formula & case & functional & remark & initial-state Ga 1s binding-energy shift (relative to its element's mean in the defect-free film) [eV] & initial-state Ga 1s binding-energy shift (relative to the same atom without the defect) [eV] \\
\hline
amorphous InGaZnO4 & Ga atom (bonded to 4 O; 3.38 Å from the defect) at an O vacancy holding one H (charge -1; as H on metal; the missing O was bonded to 1 In, 2 Ga and 1 Zn; nearest metals Ga at 2.0 Å, Zn at 2.0 Å, Ga at 2.2 Å, In at 2.4 Å and Zn at 3.3 Å) & DFT (r2SCAN) & not checked against measurements; a learned potential made the glass; it may ionize in a larger cell; metals trap two of the electrons, and in HSE06 such forms are almost never as stable as charge +1; without the cell's charged background, about 0.2 eV higher per unit of positive charge; with the core hole its sign may differ & -0.21 & -0.07 \\